DFT results

hexagonal TlBr2I (space group P6_3/mmc) by MACE-MPA-0 (machine-learned potential) (remark: doubtful: it relaxed to a cell whose proportions differ from the given one's by over 8%) => volume 53.2 Å³ per atom
orthorhombic Au2Pd3Zr (space group Cmmm) by MACE-MPA-0 (machine-learned potential) => volume 16.9 Å³ per atom
orthorhombic Hf2SnSiO8 (space group Immm) by PET-OMAD-S (machine-learned potential) => volume 11.1 Å³ per atom
orthorhombic Zn2LiNaAg2Se4 (space group C222) by r2SCAN => volume 29.2 Å³ per atom